DFT results

Calculations on tetragonal BiNaZn [P4/nmm] with r²SCAN yield a volume of 25.8 Å³ per atom.